Calculated properties

Q: What does r²SCAN+D3(BJ) give for HfZrSe3Te in P3m1 (+0.5% biaxial strain in the (0001) plane)?
A: The strain normal to the (0001) plane is -0.252 %.

Task: estimate the DFT (PBE) result for CsTlPb2F6 in R3 (+1% biaxial strain in the (0001) plane).
Answer: strain normal to the (0001) plane -1.349 %

Task: estimate the DFT (PBE) result for PbSi4C5 in R3m (-2.4% biaxial strain in the (0001) plane).
Answer: strain normal to the (0001) plane 0.599 %

Task: estimate the rVV10 result for Sc2Ge2Se2S3 in P3m1 (-0.5% biaxial strain in the (0001) plane).
Answer: strain normal to the (0001) plane 0.363 %

Q: What does DFT (PBEsol) give for HfZr₂N₃ in P6̄m2, #187 (biaxially strained by +0.5% in the (0001) plane)?
A: The strain normal to the (0001) plane is -0.226 %.

Q: What does PBE+D3(BJ) give for IrSe2 in P-3m1 (-1.2% biaxial strain in the (0001) plane)?
A: The strain normal to the (0001) plane is 0.986 %.

Task: estimate the DFT (PBE) result for LaFe₃Sn₂ in P6/mmm, #191 (biaxially strained by +1.6% in the (0001) plane).
Answer: strain normal to the (0001) plane -0.781 %

Task: estimate the DFT (PBE) result for Cr₅Te₈ in P3̄m1, #164 (biaxially strained by +1% in the (0001) plane).
Answer: strain normal to the (0001) plane -1.080 %

Task: estimate the DFT (PBEsol) result for TiMoN₂ in P6₃/mmc, #194 (biaxially strained by +2% in the (0001) plane).
Answer: strain normal to the (0001) plane -0.835 %

Q: What does DFT (PBEsol) give for Cd5S3Se2 in R3m (+1% biaxial strain in the (0001) plane)?
A: The strain normal to the (0001) plane is -0.898 %.

Q: What does PBE+D3(BJ) give for WMoSe₃Te in P3m1, #156 (biaxially strained by +1% in the (0001) plane)?
A: The strain normal to the (0001) plane is -0.399 %.

Task: estimate the rev-vdW-DF2 result for Cr₂PtSe₂Te₄ in P3m1, #156 (biaxially strained by +1.5% in the (0001) plane).
Answer: strain normal to the (0001) plane -1.570 %

Task: estimate the rev-vdW-DF2 result for Ge₂Bi₂Te₅ in R3m, #160 (biaxially strained by +1.5% in the (0001) plane).
Answer: strain normal to the (0001) plane -1.234 %

Q: What does DFT (PBEsol) give for TiCrC2 in R-3m (+0.5% biaxial strain in the (0001) plane)?
A: The strain normal to the (0001) plane is -0.312 %.

Q: What does DFT (PBEsol) give for Mn3Ni3AsP2 in P-6 (+1.2% biaxial strain in the (0001) plane)?
A: The strain normal to the (0001) plane is -1.370 %.

Q: What does DFT (PBE) give for Al5GaP6 in P31m (+1.6% biaxial strain in the (0001) plane)?
A: The strain normal to the (0001) plane is -0.717 %.

Q: What does DFT (PBE) give for CoNiO₂ in R3̄m, #166 (biaxially strained by -1.2% in the (0001) plane)?
A: The strain normal to the (0001) plane is 1.335 %.

Task: estimate the DFT (PBE) result for In₅AlN₆ in P3m1, #156 (biaxially strained by -0.75% in the (0001) plane).
Answer: strain normal to the (0001) plane 0.512 %

Task: estimate the DFT (PBEsol) result for FePO₃ in R3m, #160 (biaxially strained by -1.5% in the (0001) plane).
Answer: strain normal to the (0001) plane 1.675 %

Q: What does rev-vdW-DF2 give for ScGe₂SbTe₅ in P3m1, #156 (biaxially strained by -3% in the (0001) plane)?
A: The strain normal to the (0001) plane is 2.422 %.

Task: estimate the DFT (PBE) result for LiNbS₃ in R3c, #161 (biaxially strained by +0.5% in the (0001) plane).
Answer: strain normal to the (0001) plane -0.377 %

Task: estimate the DFT (r2SCAN) result for W₃Mo₅N₈ in P6̄m2, #187 (biaxially strained by -0.75% in the (0001) plane).
Answer: strain normal to the (0001) plane 0.429 %

Q: What does PBE+D3(BJ) give for Ti2VSnSe8 in P-3m1 (-1.2% biaxial strain in the (0001) plane)?
A: The strain normal to the (0001) plane is 0.750 %.

Q: What does DFT (PBE) give for TaNbCN in P3m1 (-2.4% biaxial strain in the (0001) plane)?
A: The strain normal to the (0001) plane is 2.237 %.